First-principles data

Q: What does DFT (r2SCAN) give for tetragonal La2Rh4AuSb3 (P-4m2)?
A: The quadrupole coupling size (Au) is 87.2 MHz and the highest NQR line (Au) is 43.6 MHz.

Task: estimate the DFT (r2SCAN) result for trigonal PdAuSn2 (P-3m1).
Answer: quadrupole coupling size (Au) 238 MHz and highest NQR line (Au) 119 MHz

Task: estimate the DFT (r2SCAN) result for monoclinic SrIrO3 (C2/c).
Answer: quadrupole coupling size (Ir) 142 MHz and highest NQR line (Ir) 71.4 MHz

Q: What does DFT (r2SCAN) give for orthorhombic V6RuIr (Amm2)?
A: The quadrupole coupling size (Ir) is 117 MHz and the highest NQR line (Ir) is 60.8 MHz.

Q: What does DFT (r2SCAN) give for NaIrTl2H6 (P-3m1)?
A: The quadrupole coupling size (Ir) is 127 MHz and the highest NQR line (Ir) is 63.6 MHz.

Q: What does DFT (r2SCAN) give for tetragonal Cu2HgO4 (I41/a)?
A: The quadrupole coupling size (Hg) is 25.3 MHz and the highest NQR line (Hg) is 12.6 MHz.

Q: What does DFT (r2SCAN) give for rhombohedral Sc2Ir3Ge (R-3m)?
A: The quadrupole coupling size (Ir) is 474 MHz and the highest NQR line (Ir) is 273 MHz.

Task: estimate the DFT (r2SCAN) result for monoclinic Mg8Ir2Au (C2/m).
Answer: quadrupole coupling size (Au) 211 MHz and highest NQR line (Au) 121 MHz

Q: What does r²SCAN+rVV10 give for rhombohedral Hg3(BO3)2 (R-3c)?
A: The quadrupole coupling size (B) is 2.51 MHz and the highest NQR line (B) is 1.25 MHz.

Q: What does DFT (r2SCAN) give for trigonal La3Cu2Au (P-3m1)?
A: The quadrupole coupling size (Au) is 14.7 MHz and the highest NQR line (Au) is 7.35 MHz.

Task: estimate the DFT (r2SCAN) result for monoclinic Co2Ni6Ir (C2/m).
Answer: quadrupole coupling size (Ir) 85.0 MHz and highest NQR line (Ir) 45.7 MHz

Q: What does r²SCAN+rVV10 give for monoclinic Ca2HgBr6 (C2/m)?
A: The quadrupole coupling size (Hg) is 26.8 MHz and the highest NQR line (Hg) is 13.6 MHz.

Task: estimate the DFT (r2SCAN) result for orthorhombic La5PdAu2 (Pbam).
Answer: quadrupole coupling size (Au) 385 MHz and highest NQR line (Au) 202 MHz

Task: estimate the DFT (r2SCAN) result for orthorhombic BaMg10Au2 (Fmmm).
Answer: quadrupole coupling size (Au) 105 MHz and highest NQR line (Au) 53.9 MHz

Task: estimate the DFT (r2SCAN) result for Cs3NaIrO4 (C2/c).
Answer: quadrupole coupling size (Ir) 1060 MHz and highest NQR line (Ir) 530 MHz

Task: estimate the DFT (r2SCAN) result for La6NiIn2 (P-62m).
Answer: quadrupole coupling size (In) 272 MHz and highest NQR line (In) 45.3 MHz

Task: estimate the DFT (r2SCAN) result for rhombohedral SrIrCu2 (R-3m).
Answer: quadrupole coupling size (Ir) 286 MHz and highest NQR line (Ir) 143 MHz

Task: estimate the DFT (r2SCAN) result for hexagonal BaAuO2 (P63/mmc).
Answer: quadrupole coupling size (Au) 728 MHz and highest NQR line (Au) 364 MHz

Task: estimate the DFT (r2SCAN) result for tetragonal Ti2Pd9Au (P4/mmm).
Answer: quadrupole coupling size (Au) 73.9 MHz and highest NQR line (Au) 36.9 MHz

Q: What does DFT (r2SCAN) give for tetragonal Zr2IrIn (P4/mmm)?
A: The quadrupole coupling size (Zr) is 2.16 MHz, the highest NQR line (Zr) is 0.647 MHz, the field gradient Vzz (Ir) is -14.4 ×10²¹ V/m² and the field gradient's asymmetry (Ir) is 0.00.

Task: estimate the DFT (r2SCAN) result for Th2Hg (I4/mcm).
Answer: quadrupole coupling size (Hg) 191 MHz and highest NQR line (Hg) 95.6 MHz

Task: estimate the DFT (r2SCAN) result for tetragonal TiAu4 (I4/m).
Answer: quadrupole coupling size (Au) 70.2 MHz and highest NQR line (Au) 35.3 MHz

Q: What does DFT (r2SCAN) give for tetragonal SrRuIrGe2 (I-4m2)?
A: The quadrupole coupling size (Ru) is 25.6 MHz, the highest NQR line (Ru) is 7.67 MHz, the field gradient Vzz (Ir) is 14.6 ×10²¹ V/m², the field gradient's asymmetry (Ir) is 0.00, the quadrupole coupling size (Ir) is 288 MHz and the highest NQR line (Ir) is 144 MHz.

Task: estimate the DFT (r2SCAN) result for trigonal Ba6AuP (P-31c).
Answer: quadrupole coupling size (Au) 17.6 MHz, highest NQR line (Au) 8.78 MHz and field gradient Vzz (P) -0.61 ×10²¹ V/m²